{"compound": "bare Ru(0001)", "system": "reaction HfCp(NMe2)3 → C11H22HfN3* + H* (by C-H scission; HfCp(NMe2)3 = (cyclopentadienyl)tris(dimethylamido)hafnium) at a full inhibitor layer of ethanethiol (bound by EtSH → C2H5S* + ½ H2; 6.3 per nm²), 1.57 nm² cell", "method": "r2SCAN+rVV10", "remark": "an unconfirmed saddle", "Bader charge of the reacting Ru atom at the transition state [e]": 0.11, "Bader charge of the reacting C atom at the transition state [e]": 0.43, "Bader charge of the reacting H atom at the transition state [e]": -0.11}